Computed values

| Formula | Symmetry | Case | Theory | Remark | Result |
|---|---|---|---|---|---|
| Fe3Co3Pd2PtNi3 | Pm | - | PBEsol | - | mean density of states in a window of roughly ±0.4 eV centred on E_F 1.073 states/eV per atom; spin polarisation in the vicinity of the Fermi level -48.02 %; maximum site-projected spin moment 2.764 μ_B |
| HfZr2N3 | P21/m | - | r2SCAN | - | mean density of states in a window of roughly ±0.4 eV centred on E_F 0.303 states/eV per atom |
| YRh2Ge2 | I4/mmm | Si substituting for Ge, 25% Si | r2SCAN+SOC | - | mean density of states in a window of roughly ±0.4 eV centred on E_F 0.446 states/eV per atom |
| tetragonal AlZn2Zr | P4/mmm, no. 123 | Cd incorporated on the Al sublattice, x_Cd = 25% | PBEsol | - | mean density of states in a window of roughly ±0.4 eV centred on E_F 0.413 states/eV per atom |
| rhombohedral BaBiHfSb | R3m, no. 160 | - | PBEsol | - | mean density of states in a window of roughly ±0.4 eV centred on E_F 0.289 states/eV per atom |
| monoclinic CGe4Si6Sn | Cm, no. 8 | - | PBE | - | mean density of states in a window of roughly ±0.4 eV centred on E_F 0.126 states/eV per atom |
| trigonal Al2C4Ti3W3 | P-3m1, no. 164 | Zr incorporated on the Ti sublattice (6-fold site), x_Zr = 11.1% | PBE | - | mean density of states in a window of roughly ±0.4 eV centred on E_F 0.411 states/eV per atom |
| VPt2Si3 | Pmc21 | - | LDA | - | mean density of states in a window of roughly ±0.4 eV centred on E_F 0.322 states/eV per atom |
| trigonal MoNbSSe3 | P3m1, no. 156 | Cl incorporated on the S sublattice (next to 3 Nb), site fraction 1/6 | r2SCAN+D3(BJ) | - | mean density of states in a window of roughly ±0.4 eV centred on E_F 0.327 states/eV per atom |
| SnGe5Si2 | P3m1 | As substituting for Si (site 2 of 2), 1 in 8 | optB86b-vdW | - | mean density of states in a window of roughly ±0.4 eV centred on E_F 0.146 states/eV per atom |
| Ni2Ga2S4BrCl3 | - | sheet | PBEsol | - | mean density of states in a window of roughly ±0.4 eV centred on E_F 0.393 states/eV per atom; maximum site-projected spin moment 0.034 μ_B; alloy formation energy referenced to the corresponding NiGaS2Br2 and NiGaS2Cl2 sheets -4.846 meV/atom |
| diamond cubic Sn | - | - | LDA | - | mean density of states in a window of roughly ±0.4 eV centred on E_F 0.093 states/eV per atom |
| tetragonal CGeSi2 | P-4m2, no. 115 | - | GFN1-xTB (tight binding) | - | mean density of states in a window of roughly ±0.4 eV centred on E_F 0.113 states/eV per atom |
| orthorhombic GePt2Si | Pmc21, no. 26 | neutral Si-on-Ge antisite, simulation box of 32 atoms | r2SCAN | - | mean density of states in a window of roughly ±0.4 eV centred on E_F 0.249 states/eV per atom |
| fcc Ir | Fm-3m | - | revPBE | - | mean density of states in a window of roughly ±0.4 eV centred on E_F 0.868 states/eV per atom |
| In3GaSe3S3 | P1 | - | PBE | doubtful | mean density of states in a window of roughly ±0.4 eV centred on E_F 0.031 states/eV per atom |
| Si3C | P3m1 | - | PBEsol | - | mean density of states in a window of roughly ±0.4 eV centred on E_F 0.235 states/eV per atom |
| AlBSb2 | P3m1 | - | PBE | - | mean density of states in a window of roughly ±0.4 eV centred on E_F 0.103 states/eV per atom |
| orthorhombic Ag5CuSn2 | Pmm2, no. 25 | - | PW91 | - | mean density of states in a window of roughly ±0.4 eV centred on E_F 0.265 states/eV per atom |
| monoclinic CoNiRuSi8V | Cm, no. 8 | - | AM05 | - | mean density of states in a window of roughly ±0.4 eV centred on E_F 0.369 states/eV per atom |
| orthorhombic Mo2Se8TaW | Pmm2, no. 25 | neutral Mo interstitial, simulation box of 24 atoms | LDA | doubtful | mean density of states in a window of roughly ±0.4 eV centred on E_F 0.486 states/eV per atom |
| C49 Si2Ti | Cmcm, no. 63 | Ga incorporated on the Si sublattice (12-fold site), x_Ga = 5% | PBEsol | - | mean density of states in a window of roughly ±0.4 eV centred on E_F 0.276 states/eV per atom |
| TaW2N3 | R32 | - | PBEsol | - | mean density of states in a window of roughly ±0.4 eV centred on E_F 0.439 states/eV per atom; mixing enthalpy with respect to P-6m2 WN and P-6m2 TaN -6.276 meV/atom |
| orthorhombic Al3Mg | Cmmm, no. 65 | - | PBEsol | doubtful: the k-mesh, or the interpolation on it, may be too coarse | mean density of states in a window of roughly ±0.4 eV centred on E_F 0.353 states/eV per atom |